{"compound": "low-density a-InGaZnO4 (ρ = 5.53 g/cm³)", "system": "Ga atom (bonded to 5 O; 3.76 Å from the defect) at interstitial H (charge -1; as H on metal; nearest metals Zn at 1.6 Å, Zn at 1.7 Å, In at 3.2 Å, In at 3.4 Å and Zn at 3.4 Å)", "method": "r2SCAN", "remark": "not checked against measurements; a learned potential made the glass; usually not the lowest form at this charge; without the cell's charged background, about 0.2 eV higher per unit of positive charge; with the core hole its sign may differ", "initial-state Ga 1s core-level binding energy shift relative to the Ga average in the defect-free film [eV]": 0.17, "ΔEB(Ga 1s, initial state) with respect to the same site in the defect-free cell [eV]": 0.09}